First-principles data

[ωB97M-V//ωB97X-D3(BJ)] gas-phase dissociation SiCl3(iPr-amd)⁺ → SiCl2(iPr-amd) + Cl⁺, iPr-amd: N,N'-diisopropylacetamidinato (remark: not checked against measurements): fragmentation energy at 0 K = 9.34 eV
[ωB97M-V//ωB97X-D3(BJ)] gas-phase dissociation BMe2(CH2SiMe3)⁺ → BMe(CH2SiMe3)⁺ + CH3 (remark: not checked against measurements): fragmentation energy at 0 K = 0.81 eV